DFT results

Within r2SCAN+D3(BJ), the neutral point defect V_C (site 2 of 2) in GeC (germanium carbide) (P2/m) (cell size N_atoms = 32) is found to have a highest spin moment of any atom of 0.045 μB. GdTlS2 (R-3m) was studied in PBEsol+SOC (remark: doubtful), where its highest spin moment of any atom equals 6.729 μB and its magnitude of the largest atomic orbital magnetic moment equals 0.036 μB. CrHfCN (P3m1) was studied in N12-SX, where its highest spin moment of any atom equals 2.671 μB. Eu₂SiS₄ (europium thiosilicate) (P2₁/m) was studied in PBEsol+U, where its highest spin moment of any atom equals 6.741 μB. Within r²SCAN, the (11-20) surface of KGdS₂ (potassium gadolinium sulfide) (R-3m) (4.0 Å thin film) is found to have a highest spin moment of any atom of 7.006 μB. Si substituting for Sb (7-fold site) in BaSbH (P1) (1 in 12) was studied in SOGGA11-X, where its highest spin moment of any atom equals 0.173 μB. Within r²SCAN, Ni3Sb4O6F6 (I-43m) (remark: not the ground state) is found to have a highest spin moment of any atom of 1.754 μB. Within GGA-PBEsol, the (100) surface of YFeF₆ (yttrium iron fluoride) (C2/m) (5.2 Å thin film) (remark: doubtful: the result may have an error that comes from the set-up or the analysis) is found to have a highest spin moment of any atom of 3.882 μB. Within TM, the neutral point defect V_Ir (site 1 of 3) in K₃Ir₂O₆ (potassium iridium oxide) (R-3) (cell size N_atoms = 44) (remark: doubtful: differences from other cells or methods may come from unequal k-meshes, smearings or other settings) is found to have a highest spin moment of any atom of 1.192 μB. Cs2CdNiF6 (Fm-3m) was studied in AK13 (remark: not the ground state), where its highest spin moment of any atom equals 1.771 μB. Within HSE06, Ba₂VO₄ (barium vanadium oxide) (I4/mmm) is found to have a highest spin moment of any atom of 0.972 μB. The neutral point defect V_Cs in CsRhSe₂ (cesium rhodium selenide) (P-3m1) (cell size N_atoms = 36) was studied in HSEsol, where its highest spin moment of any atom equals 0.052 μB. Co₈N (cobalt nitride) (Fm-3m) was studied in HSE06, where its highest spin moment of any atom equals 2.010 μB. Within GGA-PBEsol, CaFeTeO₆ (P312) is found to have a highest spin moment of any atom of 1.629 μB. The (110) surface of Sr₂Mn₂SnO₈ (strontium manganese tin oxide) (C2/m) (5.2 Å thin film) was studied in r2SCAN+rVV10 (remark: doubtful: the result may have an error that comes from the set-up or the analysis), where its highest spin moment of any atom equals 2.388 μB. Within revPBE0, the point defect Pb_Ga in KGaPo₂ (I4/mcm) (on 1 of 8 sublattice sites) is found to have a highest spin moment of any atom of 0.105 μB. Within r2SCAN+D3(BJ), Li₁₀C₁₉PO₂₀ (Cm) (remark: doubtful: it relaxed to a cell whose proportions differ from the given one's by over 8%) is found to have a highest spin moment of any atom of 0.138 μB. Within LDA, TiCoPtAl intermetallic (R3m) is found to have a highest spin moment of any atom of 1.040 μB. A neutral H interstitial in RbLiTe (P4/nmm) (48-atom cell) was studied in AM05 (remark: doubtful: differences from other cells or methods may come from unequal k-meshes, smearings or other settings), where its highest spin moment of any atom equals 0.216 μB. Within HSE06, ε-tetramanganese nitride is found to have a highest spin moment of any atom of 4.154 μB. When it is measured, the ordered moment is 0.9 μB (for Mn, face-centre Mn site, antiparallel to corner Mn). Within r²SCAN, the (001) surface of Na₂Li₂IrO₄ (sodium lithium iridium oxide) (C2/m) (18.0 Å thin film) is found to have a highest spin moment of any atom of 0.543 μB. The neutral point defect Cu_Cr in CuZnCr₄S₈ (copper zinc chromium sulfide) (I-4m2) (cell size N_atoms = 28) was studied in HSE06 (remark: doubtful), where its highest spin moment of any atom equals 3.012 μB. Within GAM, the (11-20) surface of FeCo4Ni3 (R3m) (3.7 Å film) is found to have a highest spin moment of any atom of 3.037 μB. PrAlH6 (R-3m) was studied in HSE03, where its highest spin moment of any atom equals 1.889 μB. Within DD-r2SCANH, Zr substituting for Bi (site 2 of 2) in SrBi2O4 (C2/m) (1 in 8) (remark: doubtful: differences from other cells or methods may come from unequal k-meshes, smearings or other settings) is found to have a highest spin moment of any atom of 0.135 μB. Within r²SCAN, the neutral point defect Scᵢ in Sc₇NiCl₁₂ (scandium nickel chloride) (R-3) (cell size N_atoms = 40) is found to have a highest spin moment of any atom of 0.579 μB. Within LDA+U, CaV3O8 (C2/m) is found to have a highest spin moment of any atom of 0.940 μB. Within r²SCAN, the neutral point defect V_As (site 1 of 5) in InGa₂B₂As₅ (Cm) (cell size N_atoms = 30) (remark: doubtful) is found to have a highest spin moment of any atom of 0.427 μB. Within HSEsol, a sheet of VSn2S2Se4 (Cm) (2 layers) is found to have a highest spin moment of any atom of 1.377 μB. Within HSE06, GdTl₉Te₆ (gadolinium thallium telluride) (I4/m) is found to have a highest spin moment of any atom of 6.895 μB. CrClBr₂ (C2/m) was studied in HSE06, where its highest spin moment of any atom equals 2.824 μB. The point defect Br_O (site 2 of 5) in Li₄MoO₅ (lithium molybdenum oxide) (P-1) (on 1 of 20 sublattice sites) was studied in optB86b-vdW (remark: doubtful: differences from other cells or methods may come from unequal k-meshes, smearings or other settings), where its highest spin moment of any atom equals 0.749 μB.